amorphous indium-gallium oxide (1:1 In:Ga), O atom (bonded to 2 In and 1 Ga; 3.95 Å from the defect) at an O vacancy holding one H (charge -1; as H on metal; the missing O was bonded to 1 In and 2 Ga; nearest metals Ga at 1.9 Å, Ga at 2.0 Å, In at 2.2 Å, In at 3.1 Å and Ga at 3.2 Å)
functional: r²SCAN
remark: not checked against measurements; a learned potential made the glass; it may ionize in a larger cell; metals trap two of the electrons, and in HSE06 such forms are almost never as stable as charge +1; without the cell's charged background, about 0.2 eV higher per unit of positive charge; with the core hole its sign may differ
initial-state O 1s core-level shift (CLS) from the mean O binding energy in the defect-free film: -0.21 eV
initial-state O 1s core-level binding energy shift relative to the same atom in the defect-free structure: 0.01 eV

gas-phase reaction HCl + Si(NH2)(OSiH3)3 → NH3 + SiCl(OSiH3)3, second reactant: a molecular model of an amino group on oxide; surface modeled: silicon oxynitride
functional: PW6B95-D3(BJ)//ωB97X-D3(BJ)
remark: not checked against measurements
enthalpy barrier at 298 K with respect to the free reactants on the singlet potential energy surface: -1.7 kJ/mol

methylated amorphous SiO2 as a model for SiOCH, with 2.8 Si–CH3 nm⁻² and 1.4 OH nm⁻², reaction OH* + PhCOOH → C7H5O2* + H2O (PhCOOH = benzoic acid), 1.45 nm² slab cell, gas phase at 10 Pa
functional: transition-state theory on ωB97M-V//r2SCAN+rVV10
remark: r2SCAN+rVV10 missed its lab check on sticking probabilities; one patch of a glass that a learned potential made; the slab may have a lower form
log₁₀ of the net reaction rate per surface site (s⁻¹) at 150 °C, side reactions ignored: -3.7
log₁₀ of the net reaction rate per surface site (s⁻¹) at 250 °C, side reactions ignored: -3.3
log₁₀ of the net reaction rate per surface site (s⁻¹) at 350 °C, side reactions ignored: -3.0
log₁₀ of the net reaction rate per surface site (s⁻¹) at 450 °C, side reactions ignored: -2.7

InGaZnO4 in a low-density amorphous state at 5.53 g/cm³, O atom (bonded to 2 Ga and 1 Zn; 3.16 Å from the defect) at an O vacancy holding two H (charge +2; as one H on metal and a hydroxyl; the missing O was bonded to 2 In and 2 Zn; nearest metals In at 1.9 Å, In at 2.1 Å, Zn at 2.4 Å, Zn at 3.1 Å and Ga at 3.6 Å)
functional: r²SCAN
remark: not checked against measurements; a learned potential made the glass; without the cell's charged background, about 0.2 eV higher per unit of positive charge; with the core hole its sign may differ
initial-state O 1s core-level shift (CLS) from the mean O binding energy in the defect-free film: 0.12 eV
initial-state O 1s core-level binding energy shift relative to the same atom in the defect-free structure: 0.01 eV

In-La co-doped wurtzite AlN with 12.5% In and 12.5% La on the cation sites, no applied stress, one SQS realization with cell contents Al36In6La6N48
functional: r²SCAN
longitudinal acoustic velocity along c (open circuit): 8.26 km s⁻¹

the gas-phase dissociation Sn(NMe2)4 → Sn(NMe2)3 + NMe2
functional: PBE0-D3(BJ)//ωB97X-D3(BJ)
remark: not checked against measurements
bond cleavage energy at 0 K: 2.17 eV

gaseous SeMe(vinyl), name: methyl(vinyl)selenium
functional: PBE0-D3(BJ)//ωB97X-D3(BJ)
remark: not checked against measurements; the ion is at best metastable
electron affinity (adiabatic, anion in loosely held pieces): -0.43 eV
vertical photodetachment energy of the anion (loosely associated fragments): 2.15 eV

6-coordinate surface site on α-AlF3(01-12), ligand transfer F* + SiCl4 → Cl* + SiFCl3, which hands Cl to a top Al atom (originally bonded to 6 F; already with 1 Cl in place of as many F), surface unit cell of 1.92 nm²
functional: HSE06-D3(BJ)//r2SCAN+rVV10
remark: not checked against measurements
reactant adsorption energy before reaction (negative means binding): -0.61 eV
reaction energy before product desorption, relative to the separated reactants: 0.40 eV
energy of the separated products relative to the separated reactants, in the most stable surface configuration found: 0.37 eV

clean (111) surface of copper, reaction [C6H4N3]* + Hf(NMe2)4 → NMe2* + [C6H4N3]Hf(NMe2)3* (Hf(NMe2)4 = tetrakis(dimethylamido)hafnium) at a full inhibitor layer of benzotriazole (bound by benzotriazole → C6H4N3* + ½ H2; 4.7 per nm²), less one molecule per cell,, 1.48 nm² surface unit cell
functional: rev-vdW-DF2//r2SCAN+rVV10
remark: not checked against measurements; an unconfirmed saddle
transition-state energy referenced to the reactants at infinite separation: 1.78 eV
reaction barrier from the adsorbed state: 2.32 eV

isolated neutral Ne–Sr atom pair, spin-polarized (unrestricted), lowest state found
functional: scalar-relativistic CCSD(T)
remark: unlike r2SCAN's
N_α − N_β at R = 0.3 Å: 2
N_α − N_β at R = 0.35 Å: 2
N_α − N_β at R = 0.4 Å: 2
N_α − N_β at R = 0.45 Å: 2
N_α − N_β at R = 0.5 Å: 2
N_α − N_β at R = 0.6 Å: 2

GaF3(01-12) at its fivefold site, ligand transfer F* + AlCl(CH3)2 → CH3* + AlFCl(CH3), which hands CH3 to a top Ga atom (originally bonded to 5 F), 2.01 nm² cell
functional: ωB97M-V//r2SCAN+rVV10
remark: r2SCAN+rVV10 missed its lab check on barriers
energy barrier from the adsorbed state: 0.39 eV
energy of the TS referenced to the separated reactants: -1.88 eV
energy barrier of the back reaction from the adsorbed products: 0.86 eV
overall activation energy with desorption included, taken as the largest climb from any state to a later one: 2.31 eV

R3m-phase InGaZnO4 doped on the Zn site at Ge/(Ge + Zn) = 11.1 at.% (1.4×10²¹ Ge atoms/cm³), Ga and Zn ordered into distinct layers, neutral dopants in a periodic supercell, r2SCAN lattice constants of the pristine crystal
functional: r²SCAN
remark: not checked against measurements
average linear lattice expansion if the cell were free to relax: 0.368 %
c-axis strain ε_c for an unconstrained cell: 0.570 %
basal-plane strain upon cell relaxation: 0.266 %
solute lattice expansion coefficient (linear strain per solute number density): 2.70 Å3
calculated band gap change due to dopant-induced lattice strain alone: -0.048 eV

amorphous phase of In-Ga-Zn-O with 3:2:1 cation stoichiometry, In atom (neighbours O at 2.14, 2.14, 2.19, 2.20 and 2.31 Å; H at 1.86 Å; nearest metal Ga at 3.01 Å; 1.86 Å from the defect) at an O vacancy holding one H (charge +1; as H on metal; the missing O was bonded to 3 In and 1 Ga; nearest metals Ga at 2.1 Å, In at 2.2 Å, In at 2.3 Å, In at 2.6 Å and Zn at 3.6 Å)
functional: r²SCAN
remark: not checked against measurements; a learned potential made the glass; without the cell's charged background, about 0.2 eV higher per unit of positive charge; with the core hole its sign may differ
initial-state In 1s core-level shift (CLS) from the mean In binding energy in the defect-free film: 0.05 eV
initial-state In 1s core-level binding energy shift relative to the same atom in the defect-free structure: 0.14 eV

bare Ru(0001), reaction HfCp(NMe2)3 → Hf(C5H5)(NMe2)2* + NMe2* (HfCp(NMe2)3 = (cyclopentadienyl)tris(dimethylamido)hafnium) at a full inhibitor layer of butanal (bound by butanal → C4H7O* + ½ H2; 3.8 per nm²), 1.57 nm² cell
functional: rev-vdW-DF2//r2SCAN+rVV10
remark: not checked against measurements; an unconfirmed saddle
transition-state energy referenced to the reactants at infinite separation: 1.85 eV
reaction barrier from the adsorbed state: 2.44 eV
increase in TS energy caused by the inhibitor, relative to the uninhibited surface, each at its best site: 3.63 eV

C14 Laves phase Ru2Zr, crystal structure from r2SCAN
functional: LAK
v_F (Fermi-surface average): 2.60 ×10⁵ m/s

Pbcn Hf0.5Zr0.5O2 (010) slab in vacuum (8 cation layers), orientation given in the axes of a 4.9 × 5.7 × 5.2 Å cell, Hf planes alternating with Zr planes, both faces clean
functional: r2SCAN+rVV10
remark: not checked against measurements
layer-averaged cation Bader charge (cation layer 7, numbered from the side with the higher vacuum level): 2.67 e
layer-averaged cation Bader charge (cation layer 8, numbered from the side with the higher vacuum level): 2.60 e